Calculated properties

r2SCAN run on Li3NpGe2Se6 [C2/m] finished: magnitude of the spin contribution to the neptunium magnetic moment in the presence of SOC = 2.85 μB
r2SCAN run on Eu₂Au₆Al₃ [R-3c] finished: magnitude of the spin contribution to the europium magnetic moment in the presence of SOC = 6.75 μB, total spin moment (SOC included) = 13.87 μB per formula unit
r2SCAN run on Cu3SbF12 [Im-3m] finished: magnitude of the spin contribution to the copper magnetic moment in the presence of SOC = 0.87 μB
r2SCAN run on Mn2CoIr [I-4m2] finished: magnitude of the spin contribution to the manganese magnetic moment in the presence of SOC = 3.53 μB, magnitude of the spin contribution to the cobalt magnetic moment in the presence of SOC = 1.88 μB, magnitude of the spin contribution to the iridium magnetic moment in the presence of SOC = 0.34 μB, total spin moment (SOC included) = 2.00 μB per formula unit
r2SCAN+rVV10 run on Fr₂ReBr₆ [Fm-3m] finished: magnitude of the spin contribution to the rhenium magnetic moment in the presence of SOC = 1.93 μB
r2SCAN run on Li₃Ca₂PtO₆ [C2/m] finished: magnitude of the spin contribution to the platinum magnetic moment in the presence of SOC = 0.18 μB, total spin moment (SOC included) = 0.51 μB per formula unit
r2SCAN+U run on Fr₂Cu₃SnF₁₂ [R-3m] finished: magnitude of the spin contribution to the copper magnetic moment in the presence of SOC = 0.80 μB, total spin moment (SOC included) = 1.00 μB per formula unit
r2SCAN+rVV10 run on RbHg₂VBr₈ [P-1] finished: magnitude of the spin contribution to the vanadium magnetic moment in the presence of SOC = 1.79 μB
r2SCAN run on Pd₃Pt₁₂Cu [P4/mmm] finished: magnitude of the spin contribution to the palladium magnetic moment in the presence of SOC = 0.00 μB, total spin moment (SOC included) = 0.00 μB per formula unit
r2SCAN run on Ba₄IrGa [C2/c] finished: magnitude of the spin contribution to the gallium magnetic moment in the presence of SOC = 0.16 μB
r2SCAN run on Hf₆MnGa₂ [P-62m] finished: magnitude of the spin contribution to the manganese magnetic moment in the presence of SOC = 2.48 μB
r2SCAN+rVV10 run on Rb₃TaCl₇ [P4/mbm] finished: magnitude of the spin contribution to the tantalum magnetic moment in the presence of SOC = 0.51 μB, total spin moment (SOC included) = 0.95 μB per formula unit